At the optB88-vdW//r²SCAN+rVV10 level, bis(cyclopentadienyl)ruthenium adsorbed on a full inhibitor layer of pyridine (bound by pyridine → pyridine*; 2.5 per nm²), less one molecule per cell, on clean Ru(0001) surface (slab cell with a surface area of 1.57 nm²) (remark: not checked against measurements) shows an energy of molecular adsorption, with negative values meaning bound of -0.63 eV. According to DFT (r2SCAN), an O atom (bonded to 2 In, 1 Ga and 1 Zn; 3.73 Å from the defect) at an O vacancy holding two H (charge +2; as one H on metal and a hydroxyl; the missing O was bonded to 2 Ga and 2 Zn; nearest metals Ga at 1.8 Å, Ga at 1.9 Å, Zn at 2.6 Å, Zn at 3.4 Å and Zn at 3.6 Å) in low-density non-crystalline InGaZnO$_{4}$ (mass density 5.24 g/cm³) (remark: such values missed their lab check; a learned potential made the glass; includes a lasting rearrangement of the glass) has a NQCC C_Q for ¹⁷O of -2.00 MHz and an asymmetry η$_{Q}$ of the quadrupole coupling tensor of 0.61. At the ωB97M-V/SMD//B3LYP-D4 level, the aqueous cleavage of the Si-O bond of Si(OSiH3)3-OH (a cluster model of SiO2) by H2O2 (keeping its O-O bond) (3 further explicit waters, etchant at 1 mol/L, associative path) (remark: this method missed its lab check) shows a relative Gibbs energy of the pre-reactive complex (25 °C, separated reactants as zero) of 24.5 kJ/mol, a ΔG‡(TS1) relative to separated reactants (Si–O formation + 3 H transfers, 25 °C) of 87.9 kJ/mol, a Gibbs energy of the addition intermediate at 25 °C measured from the isolated reactants of 70.5 kJ/mol, a G(TS2) − G(separated reactants) for the Si–O bond-breaking step at 25 °C of 74.1 kJ/mol and a product-complex free energy at 25 °C, referenced to the free reactants of 40.9 kJ/mol. According to r²SCAN ΔSCF on r²SCAN+rVV10 geometries, a Si atom (in ClH2Si; bonded to 2 H and Cl, and to N of the surface) of reacted SiH2Cl2 (split into ClH4NSi (with NH2 from the slab, with no bond to the surface) and Cl (on Si)) on (NH$_{2}$ + H)/Si(100)-(2×1) (one pair per dimer, all NH$_{2}$ on one side of the row) (areal coverage of 0.85 per square nanometer) (remark: not checked against measurements; other products may be lower) has a Si 2p3/2 core-level shift (CLS) referenced to Si with 2 H and 2 Cl neighbors in the free SiH$_{2}$Cl$_{2}$ molecule of -2.68 eV, an initial-state contribution to the Si 2p3/2 core-level shift relative to Si bonded to 2 H and 2 Cl in gas-phase SiH$_{2}$Cl$_{2}$ of -1.58 eV and a final-state term of ΔE$_{B}$(Si 2p3/2) relative to Si coordinated to 2 H and 2 Cl in gaseous SiH$_{2}$Cl$_{2}$ of -1.10 eV. According to LAK on r²SCAN geometries, an In atom (bonded to 6 O; to 4 O without the defect; 2.75 Å from the defect) at interstitial H (charge -1; as a hydroxyl; nearest metals In at 2.6 Å, In at 2.6 Å, In at 2.8 Å, In at 2.9 Å and In at 3.0 Å) in non-crystalline In$_{2}$O$_{3}$ (remark: such values missed their lab check, which had only other elements; a learned potential made the glass; it may ionize in a larger cell; metals trap two of the electrons, and in HSE06 such forms are almost never as stable as charge +1; includes a lasting rearrangement of the glass) has a ¹¹⁵In quadrupole coupling C_Q (eQV_zz/h) of -193 MHz. According to DFT (r2SCAN), the 12 O atoms (those within 4 Å of the defect) at interstitial H (charge -1; as H on metal; nearest metals Ga at 1.7 Å, Zn at 2.0 Å, Zn at 2.4 Å, Zn at 2.8 Å and Zn at 3.2 Å) in In-Ga-Zn oxide (amorphous, 2:1:3 metal atomic ratio) (remark: not checked against measurements; a learned potential made the glass; usually not the lowest form at this charge; without the cell's charged background, about 0.2 eV higher per unit of positive charge) has a mean initial-state O 1s core-level shift (CLS) in binding energy vs. the same atoms without the defect of -0.11 eV. According to r²SCAN with HSE06 band edges, Si$_\text{Li}$ in ferroelectric lithium tantalate (under the most favourable growth conditions for the dopant, Δμ_Si = -0.89 eV and Δμ_Li = -1.79 eV relative to the elemental phases) (remark: not checked against measurements) has a charge-state +3 formation energy (E$_{F}$ at the VB maximum) of -10.85 eV and a formation energy ΔE$_{f}$ with the Fermi level at the center of the bandgap of -2.70 eV. At the DFT (r2SCAN) level, wurtzite ZnO alloyed with Li and B at 16.7% and 16.7% of the cation sites, respectively (fully relaxed Zn$_{32}$Li$_{8}$B$_{8}$O$_{48}$ supercell, one special quasi-random structure) (remark: the same calculation in r2SCAN+rVV10 missed its lab check) shows an optical dielectric constant normal to the c-axis of 3.60 and an out-of-plane optical dielectric constant (parallel to c) of 3.70. At the PBE0-D3(BJ)//ωB97X-D3(BJ) level, the loss of NH$_{2}$ from VO(NH$_{2}$)$_{3}$ to give VO(NH$_{2}$)$_{2}$ in the gas phase (remark: not checked against measurements) shows a bond dissociation energy (BDE) at 0 K of 2.97 eV. At the r²SCAN+rVV10 level, an isolated slab with 6 metal-atom layers built from bulk P42/nmc Hf$_{0.5}$Zr$_{0.5}$O$_{2}$ in the (110) orientation (1 O replaced (2 F for each) per 26 Å² surface cell per side, layer-by-layer Hf/Zr ordering, indices of the 3.6 × 3.6 × 5.2 Å bulk cell) (remark: not checked against measurements) shows a relative energy of the parent bulk polymorph, referenced to bulk monoclinic P21/c of 94.9 meV per cation. According to LAK on r²SCAN geometries, an O atom (bonded to 1 In and 2 Ga; 1.43 Å from the defect) at an O vacancy holding two H (charge +2; as one H on metal and a hydroxyl; the missing O was bonded to 1 Ga and 3 Zn; nearest metals Zn at 1.8 Å, Zn at 1.9 Å, Zn at 2.1 Å, Ga at 2.4 Å and In at 3.4 Å) in In-Ga-Zn oxide (amorphous, 1:2:1 metal atomic ratio) (remark: such values missed their lab check; a learned potential made the glass) has a NQCC C_Q for ¹⁷O of 4.25 MHz. At the r²SCAN+rVV10 level, the CO adsorption complex on clean Ti(0001) (coverage 0.84 × 10¹⁴ cm⁻², molecular state) (remark: this method missed its lab check; the slab's magnetism is unchecked; the slab's magnetism is probably much exaggerated) shows an adsorbate binding energy E$_{b}$ (more negative = stronger binding) of -3.53 eV.